DFT results

A free-standing 1.4 nm thick (111) film of Co in Fm-3m (7 atomic layers) was studied in r2SCAN on rescaled PBEsol geometries (remark: this method missed its lab check on elements' work functions), where its work function equals 5.10 eV. Within rev-vdW-DF2, an adlayer of N(CH3)2 on Si-terminated PtSi(011) (axes b < a < c) (simulation cell of 1.58 nm² in the surface plane) is found to have a work function (3.2 per nm²) of 3.81 eV, a mean Bader charge per adsorbate (3.2 per nm²) of -0.72 e, a work function (3.8 per nm²) of 3.67 eV, a mean Bader charge per adsorbate (3.8 per nm²) of -0.73 e, a work function (4.4 per nm²) of 3.59 eV and a mean Bader charge per adsorbate (4.4 per nm²) of -0.73 e. Within r2SCAN+rVV10, pseudomorphic V on bare TiC(100) (1 monolayer) is found to have a work function of 3.65 eV, a shortest distance from the first layer to substrate C of 2.01 Å, a Bader charge per atom of the first layer of 0.33 e, a magnitude of the top layer's Hirshfeld spin moment per atom of 2.47 μB and a top layer's d-band centre relative to the Fermi level of 0.78 eV. Within r2SCAN+rVV10, initially bare NiAl(110), after adsorbing 4.3 Br per nm² (0.92 nm² cell) (remark: this method missed its lab check on level shifts) is found to have a work function of 4.39 eV and a change in work function from the unmodified surface of -0.49 eV. An isolated [110] nanowire with a diameter of 1.16 nm, made of Al3Sc in Pm-3m (36 atoms per unit cell, composition Al27Sc9) was studied in r²SCAN (remark: this method missed its lab check on elements' work functions), where its work function equals 3.96 eV. Within r²SCAN, a free-standing 0.47 nm diameter [010] nanowire of RhSi in Pnma (4 atoms per repeat, as Rh2Si2) (remark: this method missed its lab check on elements' work functions) is found to have a work function of 3.60 eV. adsorbed layer of B atoms on Mo(110) (simulation cell of 1.12 nm² in the surface plane) was studied in rev-vdW-DF2, where its work function (22.3 per nm²) equals 5.88 eV, its mean Bader charge per adsorbate (22.3 per nm²) equals -0.28 e, its work function (23.2 per nm²) equals 5.95 eV and its mean Bader charge per adsorbate (23.2 per nm²) equals -0.27 e. Within r2SCAN on rescaled PBEsol geometries, an isolated [111] nanowire with a diameter of 1.25 nm, made of Pt in Fm-3m (55 atoms/cell) (remark: this method missed its lab check on elements' work functions) is found to have a work function of 5.44 eV. an adlayer of Cp on Mo/N-terminated β-Mo2N(001) (simulation cell of 1.62 nm² in the surface plane) was studied in rev-vdW-DF2, where its work function (2.5 per nm²) equals 3.60 eV, its mean Bader charge per adsorbate (2.5 per nm²) equals -0.75 e, its work function (3.1 per nm²) equals 3.74 eV, its mean Bader charge per adsorbate (3.1 per nm²) equals -0.69 e, its work function (3.7 per nm²) equals 3.78 eV and its mean Bader charge per adsorbate (3.7 per nm²) equals -0.66 e. (CH3)3CN-covered W(110) (simulation cell of 1.14 nm² in the surface plane) was studied in rev-vdW-DF2, where its work function (3.5 per nm²) equals 3.28 eV and its mean Bader charge per adsorbate (3.5 per nm²) equals -1.00 e. a pseudomorphic Re film on Zr(0001) (1 ML film) was studied in r2SCAN+rVV10 (remark: the slab's magnetism may be an artefact), where its work function equals 4.41 eV, its shortest distance from the first layer to substrate Zr equals 2.61 Å, its magnitude of the top layer's Hirshfeld spin moment per atom equals 0.00 μB and its top layer's d-band centre relative to the Fermi level equals 0.05 eV. an adlayer of acac on Ni(111) (0.85 nm² cell, acac: acetylacetonate) was studied in rev-vdW-DF2, where its work function (1.2 per nm²) equals 4.29 eV, its mean Bader charge per adsorbate (1.2 per nm²) equals -0.93 e, its work function (2.4 per nm²) equals 4.07 eV, its mean Bader charge per adsorbate (2.4 per nm²) equals -0.88 e, its work function (3.5 per nm²) equals 3.17 eV and its mean Bader charge per adsorbate (3.5 per nm²) equals -0.80 e. A freestanding 1.8-nm-thick (111)-oriented thin film of RhAl in Pm-3m (atomic layers: 21, termination: Al on both faces) was studied in RPBE on rescaled r2SCAN geometries (remark: this method missed its lab check on elements' work functions), where its work function equals 4.47 eV. Within PBEsol on rescaled r2SCAN geometries, a free-standing 0.95 nm diameter [2-1-10] nanowire of MoP in P-6m2 (16 atoms per repeat, as Mo8P8) (remark: this method missed its lab check on elements' work functions) is found to have a work function of 4.49 eV. Within r2SCAN+rVV10, a pseudomorphic Zr film on Ta(100) (film thickness of 3 monolayers) is found to have a work function of 4.01 eV, a shortest distance from the first layer to substrate Ta of 3.00 Å, a magnitude of the top layer's Hirshfeld spin moment per atom of 0.57 μB and a top layer's d-band centre relative to the Fermi level of 1.41 eV. Within r2SCAN+rVV10, one niobium atom on free-standing graphene with a single carbon vacancy whose 3 rim atoms are replaced by nitrogen (adsorbed state, 71-atom supercell of the sheet) is found to have a work function (on the atom's side) of 4.29 eV. a pseudomorphic Ni film on Zn(0001) (1 ML film) was studied in r2SCAN+rVV10, where its work function equals 4.93 eV, its shortest distance from the first layer to substrate Zn equals 2.47 Å, its Bader charge per atom of the first layer equals -0.11 e, its magnitude of the top layer's Hirshfeld spin moment per atom equals 0.62 μB and its top layer's d-band centre relative to the Fermi level equals -1.49 eV. Within RPBE//r2SCAN+rVV10, initially bare cubic TaN(100), after adsorbing 15.6 F per nm² (0.77 nm² cell) (remark: a rebuilt layer, which a real surface needn't reach; r2SCAN+rVV10's magnetism here may be an artefact; the slab may be too thin; the starting surface has a lower form) is found to have a work function of 5.03 eV and a change in work function from the unmodified surface of 2.09 eV. Within r²SCAN, a freestanding 1.11-nm-thick (111)-oriented thin film of Ir in Fm-3m (slab of 5 atomic layers, ordered F adlayer (7.8 atoms/nm²) on the top surface) (remark: this method missed its lab check on elements' work functions) is found to have a work function (mean of the top and bottom faces) of 6.56 eV. Within rev-vdW-DF2, an adsorption layer of NH on the (021) facet of TiSi2 (C49 phase, silicon termination, cell edges a < c < b) (simulation cell of 1.36 nm² in the surface plane) is found to have a work function (0.7 per nm²) of 4.77 eV, a mean Bader charge per adsorbate (0.7 per nm²) of -1.29 e, a work function (2.2 per nm²) of 4.40 eV, a mean Bader charge per adsorbate (2.2 per nm²) of -1.29 e, a work function (3.7 per nm²) of 4.15 eV and a mean Bader charge per adsorbate (3.7 per nm²) of -1.35 e. Within rev-vdW-DF2//r2SCAN+rVV10, initially bare Al(100), after adsorbing 0.8 Cl per nm² (1.27 nm² cell) (remark: r2SCAN+rVV10 missed its lab check on level shifts) is found to have a work function of 4.50 eV and a change in work function from the unmodified surface of 0.06 eV. An inhibitor layer of 1,2,4-triazole (bound by triazole → C2H3N3*) on bare Ru(0001) (1.57 nm² cell, 0.6 molecules per nm²) was studied in r2SCAN+rVV10, where its work function equals 4.50 eV. Within r²SCAN, a freestanding 0.69-nm-thick (100)-oriented thin film of NbAs in I4_1md (4 monolayers) (remark: this method missed its lab check on elements' work functions) is found to have a work function of 4.66 eV. Within rev-vdW-DF2, an adlayer of atomic C on Rh(211) (1.07 nm² cell) (remark: the surface itself rearranges) is found to have a work function (11.2 per nm²) of 5.42 eV, a mean Bader charge per adsorbate (11.2 per nm²) of -0.48 e, a work function (13.1 per nm²) of 5.50 eV and a mean Bader charge per adsorbate (13.1 per nm²) of -0.47 e. NH2 adlayer on Si-terminated TaSi2(10-12) (simulation cell of 1.53 nm² in the surface plane) was studied in rev-vdW-DF2 (remark: the surface itself rearranges), where its work function (5.9 per nm²) equals 2.67 eV, its mean Bader charge per adsorbate (5.9 per nm²) equals -0.75 e, its work function (7.9 per nm²) equals 2.37 eV, its mean Bader charge per adsorbate (7.9 per nm²) equals -0.77 e, its work function (9.8 per nm²) equals 2.39 eV and its mean Bader charge per adsorbate (9.8 per nm²) equals -0.76 e. Within r2SCAN+rVV10, bare Cu(111) following hydrogen adsorption, 6.1 × 10¹⁴ cm⁻² H added (lateral cell area of 0.66 nm²) (remark: this method missed its lab check on level shifts) is found to have a work function of 4.93 eV and a change in work function from the unmodified surface of -0.01 eV. Within PBEsol on rescaled r2SCAN geometries, a free-standing 2.37 nm thick (111) film of Ag in Fm-3m (10 atomic layers) (remark: this method missed its lab check on elements' work functions) is found to have a work function of 4.55 eV. A freestanding 0.65-nm-thick (11-20)-oriented thin film of Pd2Si in P-62m (10 atomic planes, asymmetric terminations, upper surface ending in Pd and cut 0.44 Å above the next Pd plane) was studied in r²SCAN (remark: this method missed its lab check on elements' work functions), where its work function (mean of the top and bottom faces) equals 4.55 eV. Within r2SCAN+rVV10, pseudomorphic Ti on clean Ta-terminated θ-TaN(0001) (film thickness of 2 monolayers) (remark: the slab's magnetism may be an artefact) is found to have a work function of 4.23 eV, a shortest distance from the first layer to substrate Ta of 2.86 Å, a magnitude of the top layer's Hirshfeld spin moment per atom of 1.19 μB and a top layer's d-band centre relative to the Fermi level of 1.29 eV. Al single atom on a free-standing 1H-TaS2 monolayer with a single O-for-S substitution in the top S layer (adsorption from the upper side, 48 sheet atoms per supercell) was studied in rev-vdW-DF2, where its work function (on the atom's side) equals 5.89 eV. an adlayer of NO on Si-terminated IrSi(011) (axes b < a < c) (simulation cell of 1.57 nm² in the surface plane) was studied in rev-vdW-DF2 (remark: the surface itself rearranges; lies above a mixture of thinner and denser layers in rev-vdW-DF2), where its work function (8.9 per nm²) equals 6.15 eV, its mean Bader charge per adsorbate (8.9 per nm²) equals -1.06 e, its work function (9.5 per nm²) equals 6.10 eV and its mean Bader charge per adsorbate (9.5 per nm²) equals -0.99 e. Within RPBE//r2SCAN+rVV10, Br-adsorbed TiN(100) (θ = 16.8 Br/nm², initially adsorbate-free surface) (lateral cell area of 0.71 nm²) (remark: a rebuilt layer, which a real surface needn't reach; the slab may be too thin) is found to have a work function of 5.04 eV and a change in work function from the unmodified surface of 2.41 eV.